Calculated properties

Compound & Space group & Theory & Remark & Mixing energy relative to BaLaI$_{5}$ and SrLaI$_{5}$ in the C2/c structure [meV atom⁻¹] \\
\hline
BaSrLa2I10 & C2 & hybrid DFT (HSE06) & doubtful: it includes the strain energy of another functional's geometry & 0.977 \\